Simulation summary

Q: What does rev-vdW-DF2 with HSE06 band edges give for a tungsten atom occupying a titanium lattice site (WTi) in rutile TiO<sub>2</sub> (with the pure elements as reservoirs) (remark: not checked against measurements)?
A: The defect formation energy at mid-gap is 1.46 eV and the thermodynamically stable charge state at E<sub>F</sub> = E<sub>VBM</sub> + E<sub>g</sub>/2 is 2 e.

Q: What does HSE06 give for a selenium atom occupying an oxygen lattice site (SeO) in orthorhombic Si<sub>2</sub>ON<sub>2</sub> (#36) (with the pure elements as reservoirs) (remark: not checked against measurements)?
A: The defect formation energy at mid-gap is 4.95 eV, the thermodynamically stable charge state at E<sub>F</sub> = E<sub>VBM</sub> + E<sub>g</sub>/2 is 0.00 e, the ΔE<sub>f</sub>(q = +1) with the Fermi energy at the VBM is 4.28 eV and the ΔE<sub>f</sub>(q = 0) with the Fermi energy at the VBM is 4.95 eV.

Q: What does rev-vdW-DF2 with HSE06 band edges give for Ta on Zr's site in monoclinic ZrO2 (P21/c) (with the pure elements as reservoirs) (remark: not checked against measurements)?
A: The defect formation energy at mid-gap is 1.30 eV and the thermodynamically stable charge state at E<sub>F</sub> = E<sub>VBM</sub> + E<sub>g</sub>/2 is 1 e.

Q: What does HSE06 give for a rhodium atom occupying a gallium lattice site (RhGa) in monoclinic Ga<sub>2</sub>O<sub>3</sub> (on the 4i site with 6 O neighbours at a mean 2.00 Å, with the pure elements as reservoirs) (remark: a hybrid suits this metal reservoir poorly; not checked against measurements)?
A: The defect formation energy at mid-gap is 2.54 eV, the thermodynamically stable charge state at E<sub>F</sub> = E<sub>VBM</sub> + E<sub>g</sub>/2 is 0.00 e, the ΔE<sub>f</sub>(q = +2) with the Fermi energy at the VBM is 0.69 eV, the ΔE<sub>f</sub>(q = +1) with the Fermi energy at the VBM is 1.01 eV and the ΔE<sub>f</sub>(q = 0) with the Fermi energy at the VBM is 2.54 eV.

Q: What does rev-vdW-DF2 with HSE06 band edges give for Y on Al's site in Al7BN8 (Cm) (an ordered alloy, on the 4b site with 4 N neighbours at a mean 1.90 Å, with the pure elements as reservoirs) (remark: not converged with the cell's size; not checked against measurements)?
A: The defect formation energy at mid-gap is 1.48 eV and the thermodynamically stable charge state at E<sub>F</sub> = E<sub>VBM</sub> + E<sub>g</sub>/2 is 0.00 e.

Q: What does HSE06 give for Cr on Al's site in zinc-blende AlAs (F-43m) (with the pure elements as reservoirs) (remark: a hybrid suits this metal reservoir poorly; not checked against measurements)?
A: The defect formation energy at mid-gap is 1.84 eV, the thermodynamically stable charge state at E<sub>F</sub> = E<sub>VBM</sub> + E<sub>g</sub>/2 is 0.00 e, the ΔE<sub>f</sub>(q = +1) with the Fermi energy at the VBM is 1.56 eV, the ΔE<sub>f</sub>(q = 0) with the Fermi energy at the VBM is 1.84 eV and the ΔE<sub>f</sub>(q = -1) with the Fermi energy at the VBM is 2.90 eV.

Task: estimate the HSE06 result for the lithium interstitial (Li<sub>i</sub>) in cubic CeO<sub>2</sub> (with the pure elements as reservoirs) (remark: a lower state may be missing; not checked against measurements).
Answer: defect formation energy at mid-gap -1.40 eV, thermodynamically stable charge state at E<sub>F</sub> = E<sub>VBM</sub> + E<sub>g</sub>/2 1 e and ΔE<sub>f</sub>(q = +1) with the Fermi energy at the VBM -3.21 eV

Q: What does r²SCAN with HSE06 band edges give for a nickel atom occupying a silicon lattice site (NiSi) in zinc-blende GeSi (with the pure elements as reservoirs) (remark: not checked against measurements)?
A: The defect formation energy at mid-gap is 1.62 eV and the thermodynamically stable charge state at E<sub>F</sub> = E<sub>VBM</sub> + E<sub>g</sub>/2 is 0.00 e.

Q: What does r²SCAN with HSE06 band edges give for O on N's site in YAl3N4 (Cm) (an ordered alloy, on the 2a site with 2 Al + 2 Y neighbours at a mean 1.99 Å, with the pure elements as reservoirs) (remark: a lower state may be missing; not checked against measurements)?
A: The defect formation energy at mid-gap is -3.69 eV and the thermodynamically stable charge state at E<sub>F</sub> = E<sub>VBM</sub> + E<sub>g</sub>/2 is 1 e.

Q: What does r²SCAN with HSE06 band edges give for a lanthanum atom occupying an yttrium lattice site (LaY) in C-type Y<sub>2</sub>O<sub>3</sub> (on the 8a site with 6 O neighbours at a mean 2.28 Å, with the pure elements as reservoirs) (remark: not checked against measurements)?
A: The defect formation energy at mid-gap is 0.80 eV and the thermodynamically stable charge state at E<sub>F</sub> = E<sub>VBM</sub> + E<sub>g</sub>/2 is 0.00 e.

Q: What does rev-vdW-DF2 with HSE06 band edges give for a tantalum atom occupying a zirconium lattice site (TaZr) in triclinic HfZrO<sub>4</sub> (#2) (an ordered alloy, with the pure elements as reservoirs) (remark: not checked against measurements)?
A: The defect formation energy at mid-gap is 1.38 eV and the thermodynamically stable charge state at E<sub>F</sub> = E<sub>VBM</sub> + E<sub>g</sub>/2 is 1 e.

Q: What does rev-vdW-DF2 with HSE06 band edges give for a molybdenum atom occupying an aluminum lattice site (MoAl) in AlN (with the pure elements as reservoirs) (remark: not checked against measurements)?
A: The defect formation energy at mid-gap is 4.94 eV and the thermodynamically stable charge state at E<sub>F</sub> = E<sub>VBM</sub> + E<sub>g</sub>/2 is 1 e.